Task: estimate the vdW-DF2 result for AsGa3InSb3 (space group R3m) (under uniaxial strain of -3% in the [11-20] direction).
Answer: volume 32.4 Å³/atom

Task: estimate the HSE06 result for S2Se4TiZr2 (space group P3m1) (under an applied pressure of 0.5 GPa).
Answer: computed smallest direct gap 0.801 eV

Q: What does LDA give for Ag5Ti2 (space group I4/mmm)?
A: The volume is 16.0 Å³/atom.

Task: estimate the SevenNet-0 (machine-learned potential) result for GeSi5Sn2 (space group Cmm2).
Answer: bulk modulus 62 GPa

Q: What does PBEsol give for LiNaS4V2 (space group P-3m1) (remark: doubtful)?
A: The mean electronic relative permittivity is 14.41 and the long-wavelength refractive index (mean over directions) is 3.796.

Task: estimate the PBEsol result for Cu2MnO6Te (space group R3).
Answer: density of states within about 0.2 eV of the Fermi level 0.541 states/eV per atom, spin polarisation near the Fermi level 41.29 % and largest spin moment on one atom 2.640 μB

Task: estimate the EV93 result for As4CdGe2Mn (space group I-4).
Answer: net magnetic moment 0.62 μB/atom

Q: What does r2SCAN+D3(BJ) give for ReW3S4Se4 (space group Imm2)?
A: The density of states within about 0.4 eV of the Fermi level is 0.198 states/eV per atom.

Q: What does LDA give for GeHf2O8Si (space group P-4m2) ((001) biaxial strain, ε = +1.5%)?
A: The computed band gap is 2.47 eV.

Q: What does SCAN+rVV10 give for Ge2Sc (space group C2/m) (remark: doubtful: it includes the strain energy of another functional's geometry)?
A: The formation energy is -0.44 eV/atom.

Task: estimate the rev-vdW-DF2 result for CaI2PbSe2Tl2 (space group R3m) (same cell size and shape as CaPbTl2Se2Br2).
Answer: computed smallest direct gap 1.254 eV

Q: What does PBEsol give for PbRu2Y3 (space group P4/mmm) (remark: without LO-TO splitting)?
A: The highest zone-center phonon frequency is 210 cm-1.

Q: What does PBEsol give for AlC2N3Ti4 (space group R3m)?
A: The density of states within about 0.2 eV of the Fermi level is 0.298 states/eV per atom.

Q: What does OFR2 give for Co5AlSi4 (space group P4/mmm) (remark: doubtful)?
A: The spin polarisation near the Fermi level is -35.36 %.

Task: estimate the PBEsol result for Ru7V6 (space group R-3m).
Answer: density of states within about 0.4 eV of the Fermi level 1.075 states/eV per atom

Q: What does r2SCAN give for Au2CdSiSeTe3 (space group P1)?
A: The formation energy is -0.15 eV/atom.

Q: What does SevenNet-l3i5 (machine-learned potential) give for MnMoRh2 (space group P4/mmm) (remark: not the ground state)?
A: The shear modulus (Hill average) is 60.10 GPa, the Young's modulus (Hill average) is 162.1 GPa, the elastic constant C11 is 254.6 GPa, the elastic constant C12 is 94.22 GPa, the elastic constant C13 is 207.9 GPa and the elastic constant C33 is 298.3 GPa.

Task: estimate the PBE0 result for TiNiCl6 (space group P-31m).
Answer: largest spin moment on one atom 1.609 μB

Task: estimate the PBEsol result for Rh7Zn (space group Fm-3m).
Answer: lowest optical phonon at the zone centre (negative if imaginary) 115.9 cm⁻¹

Q: What does r2SCAN give for CoNiPtSi3 (space group Pmm2)?
A: The volume is 13.5 Å³/atom.

Task: estimate the r2SCAN result for Cr2Li3MgPd18 (space group I4mm) (remark: not the ground state).
Answer: net magnetic moment 0.26 μB/atom

Task: estimate the LDA result for HfMnSe4 (space group C2/m).
Answer: computed band gap 0.00 eV

Q: What does B3LYP give for As2Se3 (space group C2/m) (under an applied pressure of 3 GPa)?
A: The computed band gap is 1.33 eV.
As measured, As2Se3 (amorphous) at ambient pressure has an optical gap of 1.76 eV (298 K, Tauc gap).

Task: estimate the PET-OMat-S (machine-learned potential) result for CoMoNbTi (space group P4mm).
Answer: bulk modulus 176 GPa